Computed values

compound  space group  system  method  remark  result
diamond cubic Si  #227  substitutional Sb complexed with interstitial Si (Sb_Si–Si_i), net magnetization 1 μB (q = 0), 0 μB (q = -1)  DD-r2SCAN  it has rearranged away from the named sites  mass-weighted displacement ΔQ between the charge states (0/-1) 1.01 amu^½ Å; largest displacement of an atom between the charge states (0/-1) 0.07 Å
ordered Hf0.5Zr0.5O2  #7  oxygen–zirconium divacancy (VO–VZr), O site, CN = 1 Hf + 2 Zr, ⟨d⟩ = 2.11 Å, M = 1 μB (q = +1) and 0 μB (q = 0), metastable geometry for q = +1  DD-r2SCAN  -  mass-weighted displacement ΔQ between the charge states (+1/0) 3.19 amu^½ Å; largest displacement of an atom between the charge states (+1/0) 0.17 Å